DFT results

| crystal | method | remark | log10 of the first-order rate coefficient at the high-pressure limit, in s⁻¹, at 200 °C | log10 of the first-order rate coefficient at the high-pressure limit, in s⁻¹, at 300 °C | log10 of the first-order rate coefficient at the high-pressure limit, in s⁻¹, at 400 °C |
|---|---|---|---|---|---|
| the gas-phase reaction ZnH(NMe2) → Zn + HNMe2 | transition-state theory on ωB97M(2)//PBE0-D3(BJ) | not checked against measurements | -14.8 | -9.9 | -6.4 |
| gas-phase reaction BMe2(StBu) → BMe2(SH) + Me2C=CH2 | transition-state theory on CCSD(T)//PBE0-D3(BJ) | not checked against measurements | -13.0 | -8.2 | -4.9 |
| gas-phase reaction GaH2(SMe) → GaH + MeSH | transition-state theory on ωB97M-V//PBE0-D3(BJ) | not checked against measurements | -12.1 | -7.6 | -4.5 |
| gas-phase reaction Zn(tBu)2 → ZnH(tBu) + Me2C=CH2 | transition-state theory on ωB97M-V//PBE0-D3(BJ) | not checked against measurements | -7.2 | -3.5 | -0.9 |
| gas-phase reaction AlH2(SiH3) → AlH + SiH4 | transition-state theory on PBE0-D3(BJ) | not checked against measurements | -6.6 | -3.3 | -1.0 |
| gas-phase reaction GeMe3(NHEt) → GeHMe3 + HN=CHMe | transition-state theory on ωB97M(2)//PBE0-D3(BJ) | not checked against measurements | -21.6 | -15.6 | -11.3 |
| gas-phase reaction AsH2(OtBu) → AsH2(OH) + Me2C=CH2 | transition-state theory on ωB97M-V//PBE0-D3(BJ) | not checked against measurements | -11.9 | -7.4 | -4.1 |
| gas-phase reaction SiH3(OSiH3) → SiH2 + SiH3(OH) | transition-state theory on PBE0-D3(BJ) | not checked against measurements; the saddle lies below the separated products | -22.3 | -15.9 | -11.4 |
| the gas-phase reaction AlH2(NEtMe) → AlH3 + MeN=CHMe | transition-state theory on ωB97M-V//PBE0-D3(BJ) | not checked against measurements; the saddle lies below the separated products | -3.0 | -0.2 | 1.8 |
| gas-phase reaction Zn(vinyl)2 → ZnH(vinyl) + C2H2 | transition-state theory on PBE0-D3(BJ) | not checked against measurements | -13.3 | -8.6 | -5.3 |
| gas-phase reaction GeMe3(vinyl) → GeHMe3 + C2H2 | transition-state theory on ωB97M(2)//PBE0-D3(BJ) | not checked against measurements | -26.8 | -19.8 | -14.8 |
| gas-phase reaction TaF4(NEtMe) → TaF4(NHMe) + C2H4 | transition-state theory on ωB97M(2)//PBE0-D3(BJ) | not checked against measurements | -18.9 | -13.2 | -9.1 |
| gas-phase reaction Si(NMe2)3(OEt) → Si(NMe2)3(OH) + C2H4 | transition-state theory on PBE0-D3(BJ) | not checked against measurements | -15.8 | -10.7 | -7.0 |
| the gas-phase reaction SeH(iBu) → SeH2 + Me2C=CH2 | transition-state theory on PBE0-D3(BJ) | not checked against measurements | -14.2 | -9.2 | -5.7 |
| gas-phase reaction AlHMe2 → AlMe + CH4 | transition-state theory on ωB97M-V//PBE0-D3(BJ) | not checked against measurements | -21.6 | -15.4 | -11.1 |
| the gas-phase reaction SnH3(OEt) → SnH3(OH) + C2H4 | transition-state theory on PBE0-D3(BJ) | not checked against measurements | -13.8 | -8.9 | -5.5 |
| gas-phase reaction Ti(OEt)4 → Ti(OH)(OEt)3 + C2H4 | transition-state theory on ωB97M(2)//PBE0-D3(BJ) | not checked against measurements | -15.8 | -10.7 | -7.0 |
| gas-phase reaction P(nPr)3 → PH(nPr)2 + propene | transition-state theory on ωB97M-V//PBE0-D3(BJ) | not checked against measurements | -20.3 | -14.3 | -10.1 |
| gas-phase reaction SnH3(OEt) → SnH2 + EtOH | transition-state theory on ωB97M-V//PBE0-D3(BJ) | not checked against measurements | -8.8 | -4.8 | -2.1 |
| gas-phase reaction AlCl2(NHEt) → AlHCl2 + HN=CHMe | transition-state theory on r²SCAN-D4//PBE0-D3(BJ) | not checked against measurements; the saddle lies below the separated products | -2.0 | 1.0 | 2.8 |
| gas-phase reaction SiH3(nPr) → SiH2 + C3H8 | transition-state theory on PBE0-D3(BJ) | not checked against measurements | -17.3 | -11.9 | -8.1 |
| the gas-phase reaction PH2(iBu) → PH3 + Me2C=CH2 | transition-state theory on ωB97M(2)//PBE0-D3(BJ) | not checked against measurements | -19.4 | -13.6 | -9.5 |
| gas-phase reaction AlH2(iBu) → AlH3 + Me2C=CH2 | transition-state theory on CCSD(T)//PBE0-D3(BJ) | not checked against measurements; the saddle lies below the separated products | 1.4 | 3.4 | 4.8 |
| gas-phase reaction BH2(OiPr) → BH2(OH) + propene | transition-state theory on CCSD(T)//PBE0-D3(BJ) | not checked against measurements | -14.8 | -9.7 | -6.1 |